{"compound": "Mo(CH2CHCHCH2)3* → Mo(CH2CHCHCH2)2* + CH2CHCHCH2* on Mo(110)", "method": "RPBE//rev-vdW-DF2", "remark": "the barrier may be far too high, as the path may not begin at the reactant's lowest pose; no saddle, as the path falls straight to the products", "barrier along the proposed path, relative to the adsorbed reactant [eV]": 0.89, "apparent activation energy along the proposed path, relative to the reactant in the gas phase [eV]": -2.07}
{"compound": "AlH2* → AlH* + H* step on the Al-terminated γ-TiAl(110) slab", "method": "r2SCAN+rVV10//rev-vdW-DF2", "remark": "the same calculation in rev-vdW-DF2 missed its lab check; no saddle was found on the path; the slab's lower magnetic state isn't used", "barrier along the proposed path, relative to the adsorbed reactant [eV]": 0.05}
{"compound": "*AlCl₃ → *AlCl₂ + *Cl over Ru(0001)", "method": "optB88-vdW//rev-vdW-DF2", "remark": "the same calculation in rev-vdW-DF2 missed its lab check; it probably has a faster way to split; no saddle, as the path falls straight to the products; the top lies below the separated reactants or products", "barrier along the proposed path, relative to the adsorbed reactant [eV]": -0.04, "apparent activation energy along the proposed path, relative to the reactant in the gas phase [eV]": -2.34}
{"compound": "surface reaction O3_ads → O2_ads + O_ads on single-crystal Rh(211)", "method": "RPBE//rev-vdW-DF2", "remark": "it probably has a faster way to split; no saddle, as the path falls straight to the products", "barrier along the proposed path, relative to the adsorbed reactant [eV]": 0.51, "apparent activation energy along the proposed path, relative to the reactant in the gas phase [eV]": -1.87}
{"compound": "surface reaction Mo(CO)3(ad) → Mo(CO)2(ad) + CO(ad) on Si-terminated MoSi2(10-11) (hexagonal phase)", "method": "optB88-vdW//rev-vdW-DF2", "remark": "the same calculation in rev-vdW-DF2 missed its lab check; no saddle, and the path may rise further; the top lies below the separated reactants or products", "barrier along the proposed path, relative to the adsorbed reactant [eV]": 0.41}
{"compound": "the reaction Ni(tmeda)Cl* → Ni(tmeda)* + Cl* on Al/Ni-terminated NiAl(110)", "system": "tmeda: tetramethylethylenediamine", "method": "r2SCAN+rVV10//rev-vdW-DF2", "remark": "the same calculation in rev-vdW-DF2 missed its lab check; no saddle, as the path falls straight to the products", "barrier along the proposed path, relative to the adsorbed reactant [eV]": 0.16}
{"compound": "surface reaction SiH(CH3)2_ads → Si(CH3)2_ads + H_ads on single-crystal Ir(111)", "method": "optB88-vdW//rev-vdW-DF2", "remark": "the same calculation in rev-vdW-DF2 missed its lab check; no saddle was found on the path", "barrier along the proposed path, relative to the adsorbed reactant [eV]": 0.00}